{"compound": "2H-MoSe₂ (space group P63/mmc) with I replacing 2.08% of the Se atoms (6.7×10²⁰ cm⁻³)", "system": "bulk layered host, neutral dopants in periodic supercell geometry, lattice parameters held at undoped r2SCAN+rVV10 values, site sym. 3m", "method": "r2SCAN+rVV10", "remark": "not checked against measurements", "⟨dNN⟩ around I [Å]": 2.754, "I displacement from the substitutional site [Å]": 0.27, "average bond length of the replaced host atom before doping [Å]": 2.530}